Computed values

* Ti2Ru2Rh2Al3 (I4/mmm, #139): DFT-r2SCAN B_0 203 GPa
* Na2GaTeO4F3 (Imma, #74): DFT-r2SCAN B_0 105 GPa
* NiHfO4 (P2/c): DFT-r2SCAN B_0 206 GPa
* LiInHfZrS6 (C2, #5): r²SCAN+rVV10 B_0 41 GPa